Simulation summary

Task: estimate the PET-MAD-S 1.6 (machine-learned potential) result for Bi1 Cl4 Tl1(010) surface [Cmmm] (t_film = 5.1 Å).
Answer: surface energy 0.06 J/m2

Q: What does DFT (PBEsol) give for Nb1 O4 W1(010) surface [Cmmm] (t_film = 7.0 Å)?
A: The surface energy is 1.15 J/m2.

Q: What does PBE+rVV10L give for the (001) surface of In [I4/mmm] (11.6 Å film) (remark: doubtful: it includes the strain energy of another functional's geometry)?
A: The surface energy is 0.56 J/m2.
In the lab, In (I4/mmm) shows a mean surface energy of 0.63 J/m² (generally measured just below the melting point).

Q: What does DFT (PBEsol) give for CsCl-type rubidium bromide(110) surface (t_film = 17.3 Å)?
A: The surface energy is 0.17 J/m2.

Task: estimate the DFT (r2SCAN) result for Al5 As4 P1(11-20) surface [R3m] (t_film = 8.0 Å) (remark: doubtful: it includes the strain energy of another functional's geometry).
Answer: surface energy 0.87 J/m2

Task: estimate the DFT (r2SCAN) result for Al5 As6 Ga1(100) surface [C2/m] (t_film = 6.7 Å) (remark: doubtful: it includes the strain energy of another functional's geometry).
Answer: surface energy 0.63 J/m2

Q: What does DFT (PBE) give for the (001) surface of FeNiSi2 [P21] (13.4 Å film) (remark: doubtful)?
A: The surface energy is 2.61 J/m2.

Q: What does PBE+D3(BJ) give for Ba1 Bi1 Cl1 Sr1(110) surface [P4/mmm] (t_film = 6.6 Å) (remark: doubtful: it includes the strain energy of another functional's geometry)?
A: The surface energy is 0.33 J/m2.

Task: estimate the PBE+D4 result for EuGe2-type calcium disilicide(11-20) surface [P-3m1] (t_film = 3.9 Å) (remark: doubtful: it includes the strain energy of another functional's geometry).
Answer: surface energy 0.98 J/m2

Task: estimate the PET-OMAD-S (machine-learned potential) result for Al6 Mo1 Ti1(010) surface [C2/m] (t_film = 9.5 Å).
Answer: surface energy 1.87 J/m2

Q: What does DFT (LDA) give for Co2 Cu1 Ni2(10-11) surface [R-3m] (t_film = 8.5 Å) (remark: doubtful: it includes the strain energy of another functional's geometry)?
A: The surface energy is 3.21 J/m2.

Q: What does WC give for the (001) surface of FeB-type HfSi [Pnma] (7.8 Å film) (remark: doubtful: it includes the strain energy of another functional's geometry)?
A: The surface energy is 2.59 J/m2.

Q: What does DFT (PBEsol) give for the (110) surface of Ta₂N (tantalum heminitride) [I4₁/amd] (t_film = 4.6 Å)?
A: The surface energy is 3.23 J/m2.

Q: What does DFT (PBEsol) give for rutile vanadium(IV) oxide(100) surface [P4₂/mnm] (t_film = 13.7 Å) (remark: doubtful: it includes the strain energy of another functional's geometry)?
A: The surface energy is 0.68 J/m2.

Task: estimate the DFT (r2SCAN) result for the (11-20) surface of KO3Cl phase II [R3m] (11.4 Å film).
Answer: surface energy 0.18 J/m2

Q: What does SevenNet-0 (machine-learned potential) give for Al3 As2 P1(100) surface [I-4m2] (t_film = 5.9 Å)?
A: The surface energy is 0.66 J/m2.

Q: What does DFT (PBEsol) give for Si2 Ti1 Zr1(010) surface [Pmc2₁] (t_film = 5.1 Å)?
A: The surface energy is 2.50 J/m2.

Task: estimate the PET-OMAD-S (machine-learned potential) result for As3 B1 In2(100) surface [Imm2] (t_film = 3.9 Å).
Answer: surface energy 0.42 J/m2

Task: estimate the DFT (r2SCAN) result for Al1 B2 Ga1 N4(11-20) surface [P3m1] (t_film = 7.2 Å) (remark: doubtful: it includes the strain energy of another functional's geometry).
Answer: surface energy 0.85 J/m2

Q: What does WC give for hcp metallic silver(0001) surface (t_film = 4.7 Å)?
A: The surface energy is 0.96 J/m2.
Experimentally, Ag (Fm-3m) has a mean surface energy of 1.14 J/m².

Q: What does PET-OMAD-S (machine-learned potential) give for the (0001) surface of Lu [P63/mmc] (5.5 Å film)?
A: The surface energy is 1.15 J/m2.

Q: What does DFT (PBE) give for the (11-20) surface of In2Bi [P63/mmc] (11.0 Å film)?
A: The surface energy is 0.30 J/m2.

Task: estimate the r²SCAN+SOC result for Nb₂CSb MAX phase(11-20) surface (t_film = 8.3 Å) (remark: doubtful: it includes the strain energy of another functional's geometry).
Answer: surface energy 1.90 J/m2

Task: estimate the DFT (PBEsol) result for the (010) surface of AlGa2As3 [Cmc21] (10.4 Å film).
Answer: surface energy 0.63 J/m2